Simulation summary

Compound; System; Theory; Remark; Activation energy of diffusion [eV]
excess oxygen atom in a-Ta50C25N25; averaged over structural models, ZPE neglected; DFT-r2SCAN; "not checked against measurements; a saddle's energy may be too low, if the glass itself settled; a most stable site has a host atom moved to another place, and a lower one may have been missed; for H in metallic glasses such barriers are mostly above the measured ones; a learned potential made the glass"; 2.46
excess oxygen atom in a-WN; averaged over structural models, ZPE neglected; PBEsol on rescaled r2SCAN geometries; "not checked against measurements; the glass itself settled at a site, which makes this unsure; one hop may have a higher saddle; an unconverged hop may be higher; leaves out a cell with no converged saddle; for H in metallic glasses such barriers are mostly above the measured ones; a learned potential made the glass"; 1.83
excess nitrogen atom in a-Ti37Al27C36; in one cell, at the highest saddle of the easiest endless path, with nearby atoms Al 1.84, Ti 2.01, Al 2.08, Ti 2.47 Å away, without zero-point energy; DFT-r2SCAN; "not checked against measurements; the glass itself settled at a site, which makes this unsure; for H in metallic glasses such barriers are mostly above the measured ones; a learned potential made the glass"; 1.99
excess oxygen atom in a-TaC; averaged over structural models, ZPE neglected; RPBE on rescaled r2SCAN geometries; "not checked against measurements; the glass itself settled at a site, which makes this unsure; a most stable site has a host atom moved to another place, and a lower one may have been missed; for H in metallic glasses such barriers are mostly above the measured ones; a learned potential made the glass"; 3.16
excess chlorine atom in a-Ti37Al27C36; in one cell, at the highest saddle of the easiest endless path, with nearby atoms Al 2.35, Al 2.44, Ti 2.46, Ti 2.47, Ti 2.86 Å away, without zero-point energy; PBEsol on rescaled r2SCAN geometries; "not checked against measurements; a site's energy may be too low, if the glass itself settled; a most stable site has a host atom moved to another place, and a lower one may have been missed; for H in metallic glasses such barriers are mostly above the measured ones; a learned potential made the glass"; 2.05
excess oxygen atom in a-TiSi; averaged over structural models, ZPE neglected; PBEsol on rescaled r2SCAN geometries; "not checked against measurements; a site's energy may be too low, if the glass itself settled; a most stable site has a host atom moved to another place, and a lower one may have been missed; for H in metallic glasses such barriers are mostly above the measured ones; a learned potential made the glass"; 1.97
an extra Cl atom in amorphous Ti42Si8N50; in one cell, at the highest saddle of the easiest endless path, with nearby atoms Ti 2.24, Ti 2.37, Si 2.44, Ti 2.47, N 2.57 Å away, without zero-point energy; PBEsol on rescaled r2SCAN geometries; "not checked against measurements; a most stable site has a host atom moved to another place, and a lower one may have been missed; for H in metallic glasses such barriers are mostly above the measured ones; a learned potential made the glass"; 3.06
an extra O atom in amorphous Ta75Si25; mean over cells, without zero-point energy; PBEsol on rescaled r2SCAN geometries; "not checked against measurements; the glass itself settled at a site, which makes this unsure; for H in metallic glasses such barriers are mostly above the measured ones; a learned potential made the glass"; 1.97
excess oxygen atom in a-Ta2N; averaged over structural models, ZPE neglected; DFT-r2SCAN; "not checked against measurements; the glass itself settled at a site, which makes this unsure; a most stable site has a host atom moved to another place, and a lower one may have been missed; for H in metallic glasses such barriers are mostly above the measured ones; a learned potential made the glass"; 2.10
excess fluorine atom in a-MoN; averaged over structural models, ZPE neglected; PBEsol on rescaled r2SCAN geometries; "not checked against measurements; a most stable site has a host atom moved to another place, and a lower one may have been missed; for H in metallic glasses such barriers are mostly above the measured ones; a learned potential made the glass"; 2.68
excess chlorine atom in a-WN; in one cell, at the highest saddle of the easiest endless path, with nearby atoms W 2.18, N 2.28, W 2.41, W 2.68 Å away, without zero-point energy; RPBE on rescaled r2SCAN geometries; "not checked against measurements; a most stable site has a host atom moved to another place, and a lower one may have been missed; for H in metallic glasses such barriers are mostly above the measured ones; a learned potential made the glass"; 4.19
excess oxygen atom in a-Ta36Si14N50; averaged over structural models, ZPE neglected; RPBE on rescaled r2SCAN geometries; "not checked against measurements; one hop may have a higher saddle; the chain of hops may not join up in DFT; the glass itself settled at a site, which makes this unsure; a cell of the glass isn't fully settled; leaves out a cell with no converged saddle; for H in metallic glasses such barriers are mostly above the measured ones; a learned potential made the glass"; 2.45